When Ta3Nb3V2N8 [P3m1] (-2.4% biaxial strain in the (0001) plane) is calculated with MACE-MPA-0 (machine-learned potential), the mean atomic volume is 10.1 Å³ per atom.
We ran PBEsol on orthorhombic SnSi₁₁ [C222] (-0.8% equibiaxial strain in (001)) and found that its mean atomic volume is 15.9 Å³ per atom.